Simulation summary

Calculations on a complex of chlorine on the carbon site and magnesium on the silicon site in 4H-carborundum (P63mc) (4H polytype, charge 0, spin 1/2, on the hexagonal site of C and the quasi-cubic site of Si, about C1 symmetry, nucleus: Cl with 3 Si at 2.21 to 2.47 Å and 1 Mg at 2.32 Å, part of the defect, 2.47 Å from the atom with the most spin) with DD-PBE0 on HSE06 geometries (remark: the isotropic part lacks core polarization) yield an isotropic hyperfine parameter A_iso of chlorine-35 of 52.4 MHz and an A_aniso(³⁵Cl) (A∥ = A_iso + 2A_aniso) of 1.59 MHz.